Simulation summary

NaCl(110)/ZnO(112̄0) stack by r²SCAN+rVV10 with HSE06 band edges → valence-band offset (NaCl minus ZnO) -1.69 eV, conduction-band offset (NaCl minus ZnO) 2.48 eV
InGaZnO₄(112̄0) on AlP(110) by r²SCAN+rVV10 → work per unit area to separate the interface into two free surfaces 1.39 J/m², minimum interfacial distance 1.70 Å, interface dipole Δ -0.691 eV
InAs/In₀.₁₈₇₅Al₀.₇₅Ga₀.₀₆₂₅As₀.₃₇₅Sb₀.₆₂₅ heterojunction, coherently strained to (001)-oriented In₀.₇₅Al₀.₂₅As by HSE06 + SOC → conduction-band offset (In₀.₁₈₇₅Al₀.₇₅Ga₀.₀₆₂₅As₀.₃₇₅Sb₀.₆₂₅ minus InAs) 1.27 eV, valence-band offset (InAs minus In₀.₁₈₇₅Al₀.₇₅Ga₀.₀₆₂₅As₀.₃₇₅Sb₀.₆₂₅) -0.137 eV, computed band gap Eg of InAs 0.316 eV, computed band gap Eg of In₀.₁₈₇₅Al₀.₇₅Ga₀.₀₆₂₅As₀.₃₇₅Sb₀.₆₂₅ 1.45 eV
Pm-3m BaSnO3(100) on Fd-3m Si(110), fit 2 by r²SCAN+rVV10 with HSE06 band edges → valence-band offset (BaSnO₃ minus Si) -2.47 eV, conduction-band offset (BaSnO₃ minus Si) -0.998 eV